Calculated properties

Formula; Symmetry; Case; Functional; Remark; Result
Mg2Zn3O5; Imm2; -1.5% biaxial strain in the (001) plane; r2SCAN+D3(BJ); doubtful; hole mass (harmonic mean over directions) 0.904 m_e
rhombohedral ordered Mg₀.₅Zn₀.₅O; R3̄m; -; DFT (PBE); -; "lowest optical phonon at the zone centre (negative if imaginary) 151.3 cm⁻¹; mean electronic relative permittivity 4.066; long-wavelength refractive index (mean over directions) 2.017; birefringence (extraordinary less ordinary index) -0.015"
orthorhombic Ti₅NiBSi₂; Amm2; +2% biaxial strain in the (001) plane; CHGNet 0.3.0 (machine-learned potential); -; volume 14 Å³/atom
cubic AgCuPdIn; F4̄3m; -; DFT-LDA; -; "density of states within about 0.2 eV of the Fermi level 0.328 states/eV per atom; mean Fermi velocity 11.11 10⁵ m/s"